Within HSE, BaEu4Y (P4/mmm) (remark: doubtful: it relaxed to a cell whose proportions differ from the given one's by over 8%) is found to have a calculated band gap of 0.0 eV.

Within r²SCAN, Li<sub>3</sub>O (P-31m) is found to have a density of states within about 0.2 eV of the Fermi level of 0.103 states/eV per atom.

cobalt distannide (I4/mcm) (-1.5% [110] uniaxial strain) was studied in MS2, where its density of states within about 0.2 eV of the Fermi level equals 0.444 states/eV per atom.

Within MACE-MPA-0+D3(BJ) (machine-learned potential), CsPbInCl6 (P312) is found to have a volume of 37 Å³/atom.

Zr3Ni2Ga (P4/mmm) was studied in WC, where its density of states within about 0.2 eV of the Fermi level equals 0.859 states/eV per atom.

Ca<sub>2</sub>GaSbO<sub>6</sub> (C2/m) was studied in GGA-PBEsol, where its energy of formation equals -2.3 eV/atom.

ordered CuGa<sub>0.5</sub>Al<sub>0.5</sub>Se<sub>1.5</sub>S<sub>0.5</sub> (P1) was studied in r²SCAN, where its volume equals 21 Å³/atom.

Within GGA-PBEsol, RbLiCdTe<sub>2</sub> (I-4m2) is found to have a mean electron mass of 0.15 m_e.

Within DFT-LDA, In<sub>2</sub>Ga<sub>5</sub>P<sub>4</sub>As<sub>3</sub> (Cm) is found to have a mean electron mass of 0.05 m_e.

Within B3LYP, Na<sub>2</sub>HgO<sub>2</sub> (I4/mmm) (-1% [100] uniaxial strain) is found to have a calculated smallest direct gap of 3.413 eV.

Zr<sub>2</sub>Pd<sub>3</sub>Ag (P4mm) was studied in r²SCAN, where its resistivity times mean free path, ρλ (along c) equals 26.76 10⁻¹⁶ Ω m².

Within HSE, ZrAuGe<sub>2</sub> (P4/nmm) is found to have a calculated band gap of 0.0 eV.